Computed values

* ScZr2N3 in P-3m1, (10-10) surface, 8.3 Å film: r2SCAN+SOC E_vac − EF 3.99 eV
* tetragonal Zr2Ti3VC6 in P4/mmm, tetragonal, Nb substitutional on Ti (Nb_Ti) (site 2 of 2), 1-in-12 replacement: HSE12s mean density of states in a window of roughly ±0.4 eV centred on EF 0.198 states/eV per atom